Calculated properties

defective α-AlF<sub>3</sub>(01-12) surface with one AlF<sub>3</sub> added as an ad-unit, reaction Al* + F* + Hdmae(g) → Al(dmae)* + HF(g) (dmae = 2-dimethylaminoethoxide) at the added Al atom (originally bonded to 5 F), 1.92 nm² cell by r²SCAN+rVV10 (remark: not checked against measurements) -> ΔE<sub>uptake</sub> of the ligand -1.08 eV
fluorinated anatase TiO<sub>2</sub>(101), with 10.3 F per nm², reaction Ti* + F* + Ga(NMe2)3(g) → Ti(NMe2)* + GaF(NMe2)2(g) at a top Ti atom (originally bonded to 4 O and 2 F), 1.16 nm² cell by r²SCAN+rVV10 (remark: not checked against measurements) -> ΔE<sub>uptake</sub> of the ligand -0.38 eV
(001) surface of SnF<sub>4</sub>, reaction SnI3* + F* + SiI4(g) → SnI4* + SiFI3(g) at a top Sn atom (originally bonded to 6 F), 1.65 nm² cell by ωB97M-V//r²SCAN+rVV10 (remark: not checked against measurements; a state may be metastable) -> ΔE<sub>uptake</sub> of the ligand -0.62 eV
(110) surface of CoF<sub>2</sub>, reaction Co* + F* + Sn(acac)2(g) → Co(acac)* + SnF(acac)(g) at a top Co atom (originally bonded to 5 F), 1.25 nm² cell by RPBE//r²SCAN+rVV10 (remark: not checked against measurements; its electronic state is in doubt) -> ΔE<sub>uptake</sub> of the ligand -0.34 eV
LaF3(0001), reaction La(dmae)* + F* + Hdmae(g) → La(dmae)2* + HF(g) (dmae = 2-dimethylaminoethoxide) at a top La atom (originally bonded to 9 F), 1.33 nm² cell by r²SCAN+rVV10 (remark: not checked against measurements; a state may be metastable; crowded by its periodic images) -> ΔE<sub>uptake</sub> of the ligand -0.01 eV
clean Y<sub>2</sub>O<sub>3</sub>(111) slab with the bixbyite structure, reaction Y(CF3COO)* + CF3COOH(g) → Y(CF3COO)2* + H* (on O) at a top Y atom (originally bonded to 5 O), 1.94 nm² cell by RPBE//r²SCAN+rVV10 (remark: not checked against measurements; a state may be metastable) -> ΔE<sub>uptake</sub> of the ligand -0.82 eV
β-ZrF<sub>4</sub>(100) surface, reaction Zr* + N2H4(g) → Zr(N2H4)* at a top Zr atom (originally bonded to 6 F), 1.54 nm² cell by RPBE//r²SCAN+rVV10 (remark: not checked against measurements; a state may be metastable) -> ΔE<sub>uptake</sub> of the ligand -0.76 eV
fluorinated (110)-oriented rutile SnO<sub>2</sub> with a surface fluorine concentration of 9.3 atoms nm⁻², reaction Sn(N2H4)* + N2H4(g) → Sn(N2H4)2* at a top Sn atom (originally bonded to 5 O and 1 F), 1.29 nm² cell by RPBE//r²SCAN+rVV10 (remark: not checked against measurements; a state may be metastable; sensitive to the slab's thickness) -> ΔE<sub>uptake</sub> of the ligand 0.20 eV
(10-14) surface of NiCl<sub>2</sub> with one extra NiCl<sub>2</sub> unit, reaction Ni* + Cl* + C2H6(g) → Ni(C2H5)* + HCl(g) at the added Ni atom (originally bonded to 4 Cl), 1.44 nm² cell by HSE06-D3(BJ)//r²SCAN+rVV10 (remark: not checked against measurements) -> ΔE<sub>uptake</sub> of the ligand 1.74 eV
amorphous SiO2 with 1.4 free OH per nm², reaction Si(OCH3)2* + CH3OH(g) → Si(OCH3)3* + H* (on O) at a top Si atom (originally bonded to 4 O), 1.45 nm² cell by HSE06-D3(BJ)//r²SCAN+rVV10 (remark: not checked against measurements; a state may be metastable; another Si also takes a fifth neighbour, which the equation doesn't show; one patch of a glass that a learned potential made; the site is in a strained three-membered ring; the surface is metastable, as it has a lower form) -> ΔE<sub>uptake</sub> of the ligand -0.88 eV
F-covered GaN(0001) having three F atoms for each four uppermost Ga, reaction Ga(OCH3)* + F* + Si(CH3)3(OCH3)(g) → Ga(OCH3)2* + SiF(CH3)3(g) at a top Ga atom (originally bonded to 3 N and 3 F), 1.40 nm² cell by RPBE//r²SCAN+rVV10 (remark: not checked against measurements; the polar slab has an unscreened field) -> ΔE<sub>uptake</sub> of the ligand -0.48 eV
(010) surface of YF<sub>3</sub>, reaction Y(OCH3)* + F* + CH3OH(g) → Y(OCH3)2* + HF(g) at a top Y atom (originally bonded to 8 F), 1.66 nm² cell by RPBE//r²SCAN+rVV10 (remark: not checked against measurements) -> ΔE<sub>uptake</sub> of the ligand 0.81 eV
(01-12) surface of GaF<sub>3</sub> with one extra GaF<sub>3</sub> unit, reaction Ga* + F* + SiBr4(g) → GaBr* + SiFBr3(g) at the added Ga atom (originally bonded to 6 F), 2.01 nm² cell by RPBE//r²SCAN+rVV10 (remark: not checked against measurements) -> ΔE<sub>uptake</sub> of the ligand -0.93 eV
(111) surface of CaF<sub>2</sub>, reaction CaH* + F* + SiH4(g) → CaH2* + SiH3F(g) at a top Ca atom (originally bonded to 7 F), 1.52 nm² cell by ωB97M-V//r²SCAN+rVV10 (remark: not checked against measurements) -> ΔE<sub>uptake</sub> of the ligand 1.32 eV
sixfold-coordinated site on ScF<sub>3</sub>(100), reaction Sc(CO)* + CO(g) → Sc(CO)2* at a top Sc atom (originally bonded to 6 F), 1.62 nm² cell by HSE06-D3(BJ)//r²SCAN+rVV10 (remark: not checked against measurements; a state may be metastable) -> ΔE<sub>uptake</sub> of the ligand 0.69 eV
F-terminated m-HfO<sub>2</sub>(-111) (18.3 F nm⁻²), reaction Hf(NH2)* + F* + NH3(g) → Hf(NH2)2* + HF(g) at a top Hf atom (originally bonded to 6 F; already out on the surface, 6.3 Å from its lattice site), in a rebuilt form of the surface, 1.31 nm² cell by RPBE//r²SCAN+rVV10 (remark: not checked against measurements; the surface has many rebuilt forms, and lower ones may exist; the surface is metastable, as it has a lower form) -> ΔE<sub>uptake</sub> of the ligand 1.93 eV
fluorinated bixbyite In<sub>2</sub>O<sub>3</sub>(111), F areal density 3.4 × 10¹⁴ cm⁻², reaction In* + F* + NH3(g) → In(NH2)* + HF(g) at a top In atom (originally bonded to 3 O and 3 F), 1.78 nm² cell by HSE06-D3(BJ)//r²SCAN+rVV10 (remark: not checked against measurements) -> ΔE<sub>uptake</sub> of the ligand 0.44 eV
(100) surface of HfF<sub>4</sub> with one extra HfF<sub>4</sub> unit, reaction HfH* + F* + H2(g) → HfH2* + HF(g) at the added Hf atom (originally bonded to 6 F), 1.52 nm² cell by r²SCAN+rVV10 (remark: not checked against measurements) -> ΔE<sub>uptake</sub> of the ligand 2.17 eV
F-terminated α-Al<sub>2</sub>O<sub>3</sub>(0001) (10.2 F/nm²), reaction Al* + CO(g) → Al(CO)* at a top Al atom (originally bonded to 3 F and 3 O), in a rebuilt form of the surface, 1.37 nm² cell by RPBE//r²SCAN+rVV10 (remark: not checked against measurements; the surface has many rebuilt forms, and lower ones may exist) -> ΔE<sub>uptake</sub> of the ligand -0.47 eV
(10-14) surface of CoCl<sub>2</sub> with one extra CoCl<sub>2</sub> unit, reaction Co(PEt3)* + PEt3(g) → Co(PEt3)2* at the added Co atom (originally bonded to 4 Cl), 1.49 nm² cell by ωB97M-V//r²SCAN+rVV10 (remark: not checked against measurements; another spin state is close in energy) -> ΔE<sub>uptake</sub> of the ligand -1.34 eV
clean NiO(100), reaction NiCl2(CO)* + CO(g) → NiCl2(CO)2* at a top Ni atom (originally bonded to 5 O), 1.38 nm² cell by r²SCAN+rVV10 (remark: not checked against measurements; a state may be metastable; another spin state is close in energy; electrons also move or pair) -> ΔE<sub>uptake</sub> of the ligand -0.56 eV
(111) surface of BaF<sub>2</sub>, reaction BaCl* + F* + SiCl4(g) → BaCl2* + SiFCl3(g) at a top Ba atom (originally bonded to 7 F), 1.48 nm² cell by HSE06-D3(BJ)//r²SCAN+rVV10 (remark: not checked against measurements) -> ΔE<sub>uptake</sub> of the ligand -0.78 eV
(110) surface of CuCl, reaction Cu* + Cl* + HI(g) → CuI* + HCl(g) at a top Cu atom (originally bonded to 3 Cl), 1.60 nm² cell by ωB97M-V//r²SCAN+rVV10 (remark: not checked against measurements; the whole slab distorted, so it may not be the real surface) -> ΔE<sub>uptake</sub> of the ligand -0.56 eV
(111) surface of SrF<sub>2</sub>, reaction Sr(OCH3)* + F* + Si(CH3)3(OCH3)(g) → Sr(OCH3)2* + SiF(CH3)3(g) at a top Sr atom (originally bonded to 7 F), 1.29 nm² cell by ωB97M-V//r²SCAN+rVV10 (remark: not checked against measurements) -> ΔE<sub>uptake</sub> of the ligand 0.35 eV
(10-14) surface of MnCl<sub>2</sub>, reaction Mn(OH)* + Cl* + H2O(g) → Mn(OH)2* + HCl(g) at a top Mn atom (originally bonded to 5 Cl), 1.58 nm² cell by rev-vdW-DF2//r²SCAN+rVV10 (remark: not checked against measurements) -> ΔE<sub>uptake</sub> of the ligand 0.48 eV
Ni(111) (one adatom), reaction NiCl2* + CO(g) → NiCl2(CO)* at the added Ni atom (originally bonded to 3 Ni), 1.30 nm² cell by r²SCAN+rVV10 (remark: not checked against measurements; a state may be metastable) -> ΔE<sub>uptake</sub> of the ligand -1.87 eV
HfOF<sub>2</sub> in the amorphous phase, reaction Hf(C2H5)3* + F* + Zn(C2H5)2(g) → Hf(C2H5)4* + ZnF(C2H5)(g) at a top Hf atom (originally bonded to 6 F), 1.39 nm² cell by ωB97M-V//r²SCAN+rVV10 (remark: not checked against measurements; one site of one small amorphous model) -> ΔE<sub>uptake</sub> of the ligand 1.70 eV
(10-14) surface of MgCl<sub>2</sub>, reaction Mg(tfac)* + Cl* + Htfac(g) → Mg(tfac)2* + HCl(g) (tfac = trifluoroacetylacetonate) at a top Mg atom (originally bonded to 5 Cl), 1.56 nm² cell by ωB97M-V//r²SCAN+rVV10 (remark: not checked against measurements) -> ΔE<sub>uptake</sub> of the ligand -0.30 eV
(10-10) surface of LaCl<sub>3</sub>, reaction La* + dmpe(g) → La(dmpe)* (dmpe = 1,2-bis(dimethylphosphino)ethane) at a top La atom (originally bonded to 8 Cl), 1.96 nm² cell by HSE06-D3(BJ)//r²SCAN+rVV10 (remark: not checked against measurements) -> ΔE<sub>uptake</sub> of the ligand -2.41 eV
InF3(01-12), reaction In(tfac)2* + F* + Htfac(g) → In(tfac)3* + HF(g) (tfac = trifluoroacetylacetonate) at a top In atom (originally bonded to 6 F), 1.17 nm² cell by HSE06-D3(BJ)//r²SCAN+rVV10 (remark: not checked against measurements; a state may be metastable; crowded by its periodic images) -> ΔE<sub>uptake</sub> of the ligand 1.04 eV
β-PbF<sub>2</sub>(111) surface, reaction Pb* + F* + SiBr4(g) → PbBr* + SiFBr3(g) at a top Pb atom (originally bonded to 7 F), 1.35 nm² cell by HSE06-D3(BJ)//r²SCAN+rVV10 (remark: not checked against measurements; may include a rearrangement of the surface) -> ΔE<sub>uptake</sub> of the ligand -0.92 eV
(110) surface of ZnF<sub>2</sub>, reaction Zn* + CH3CN(g) → Zn(CH3CN)* at a top Zn atom (originally bonded to 5 F), 1.65 nm² cell by r²SCAN+rVV10 (remark: not checked against measurements) -> ΔE<sub>uptake</sub> of the ligand -1.35 eV